[DFT (PBEsol)] (11-20)-oriented Ga2Zn2Ca2Ba surface [R-3m, #166], 4.5 Å thick film: surface energy = 0.70 J/m²
[r2SCAN meta-GGA] IrCo3Mo4 [Pmm2, #25]: density = 11.76 g/cm³, mean distance to the nearest neighbour = 2.609 Å, mean distance from Ir to its 12 nearest neighbours = 2.669 Å, mean distance from Co to its 12 nearest neighbours = 2.651 Å
[HSE06 hybrid DFT] Si2CGe [Pmc21]: density of states within about 0.4 eV of the Fermi level = 0.041 states/eV per atom
[BLYP] (10-10)-oriented AlCu6Y2 surface [P-3m1, #164], 13.9 Å thick film: work function = 2.32 eV
[SevenNet-l3i5 (machine-learned potential)] Cd3ZnCsPAs2 [Fmmm, #69]: elastic Debye temperature = 155.3 K
[PET-OMat-S (machine-learned potential)] Al4In2N3P3 [P3m1, #156], Ge_Al defect (site 4 of 4), site fraction 1/12: substitution energy = 1.11 eV
[HSE06 hybrid DFT] Ti5WGe2Si2 [Cmmm]: density of states within about 0.2 eV of the Fermi level = 0.506 states/eV per atom
[r2SCAN meta-GGA] Zn3AgBa2Sb4 [P-4m2, #115], Sn_Sb defect (site 1 of 3), Sn doping level: 12.5% (remark: doubtful): density of states within about 0.4 eV of the Fermi level = 0.234 states/eV per atom
[r2SCAN meta-GGA] ZnRu3V2 [P4/mmm, #123]: density of states within about 0.4 eV of the Fermi level = 0.621 states/eV per atom
[DFT (PBEsol)] CoCdOS, thin (100)-oriented layer, around 11 Å in thickness, indices relative to the ordered structure's axes, outermost Cd exchanged for Zn (remark: doubtful: the cells may differ in a second way, such as a distortion that only some of them made, so their differences needn't come from the stated change): density of states within about 0.2 eV of the Fermi level = 0.518 states/eV per atom, spin polarisation near the Fermi level = -66.14 %, largest spin moment on one atom = 2.174 μB
[r2SCAN meta-GGA] CuGe2As3 [Imm2], (010) surface, 11.8 Å film: work function = 4.72 eV
[HSE06 hybrid DFT] MgBa2F6, thin (100)-oriented layer, around 8 Å in thickness, indices relative to the ordered structure's axes, outermost F exchanged for Br: ionization potential = 7.36 eV
[r2SCAN+SOC] AlPd2Nb [P4/mmm, #123], Nb_Pd^{×} defect, 32-atom simulation cell: density of states within about 0.4 eV of the Fermi level = 0.588 states/eV per atom
[vdW-DF3-opt1] In2Ni6N [Fm-3m, #225]: volume = 11.8 Å³ per atom
[r2SCAN meta-GGA] BiSnInAu3 [R3, #146], H_i^{×} defect, 24-atom cell, chemical potentials of the pure elements (remark: doubtful: it includes the strain energy of another functional's geometry): defect formation energy = 0.80 eV
[HSE06 hybrid DFT] (110)-oriented B2CS surface [I-42d, #122], 8.8 Å thick film: mean distance to the nearest neighbour = 1.645 Å, distance between the film's outermost nuclei = 7.748 Å, shortest distance between two atoms = 1.465 Å
[DFT (PBEsol)] stishovite (SiO2), Cd_Si defect, site fraction 1/16: substitution energy = 10.38 eV
[r2SCAN meta-GGA] In2VZr3C2 [P3m1, #156]: lattice constant a = 3.291 Å, lattice constant c = 14.61 Å, density = 7.007 g/cm³, mean distance to the nearest neighbour = 2.435 Å, shortest distance between two atoms = 2.116 Å
[r2SCAN meta-GGA] GaCuPt2 [I4/mmm, #139]: volume = 13.9 Å³ per atom
[SevenNet-l3i5 (machine-learned potential)] Bi2In3Au9Sb [R3, #146]: volume = 23.4 Å³ per atom
[r2SCAN meta-GGA] NaCNS [Pnma, #62]: energy of formation = -0.48 eV per atom [observed: formation enthalpy = -41.73 kcal/mol, or -0.4524 eV/atom (thiocyanate, 298 K)]
[r2SCAN+SOC] Rh6HfSb [P4/mmm, #123], v_Sb^{×} defect, 32-atom simulation cell: density of states within about 0.4 eV of the Fermi level = 0.784 states/eV per atom
[mBJ] Sc3Y2LaO9 [Cm, #8]: mean electron mass = 1.43 electron masses
[rev-vdW-DF2] AgBa4Ge [C2/c, #15] (remark: doubtful: it includes the strain energy of another functional's geometry): energy of formation = -0.30 eV per atom
[DFT-LDA] CdV2Br6 [C2/m, #12], nanosheet, 1-layer (remark: not the ground state): cleavage energy = 0.16 J/m²
[DFT (PBEsol)] Pb2As3O6Br [P21/m, #11], Sn_As defect (site 1 of 3), site fraction 1/12: substitution energy = 0.69 eV
[HSE06 hybrid DFT] (001)-oriented Ga4NiCa surface [Pmma, #51], 13.6 Å thick film (remark: doubtful: it includes the strain energy of another functional's geometry): surface energy = 0.71 J/m²
[r2SCAN meta-GGA] AuZrGe2 [P4/nmm, #129] (remark: doubtful: it includes the strain energy of another functional's geometry): energy of formation = -0.43 eV per atom
[HISS] (100)-oriented Ga4NPAs2 surface [I-42m, #121], 10.6 Å thick film: ionization potential = 5.06 eV
[OFR2] LiNa5O6 [R32, #155]: volume = 11.9 Å³ per atom
[HISS] Y3Sb2Te, (10-10) film, about 11 Å thick ({211} on the underlying cubic axes), with Sc for the outermost Y: work function = 3.76 eV
[DFT (PBEsol)] (100)-oriented BiIn3Te4 surface [I4/mmm, #139], 6.2 Å thick film: surface energy = 0.21 J/m²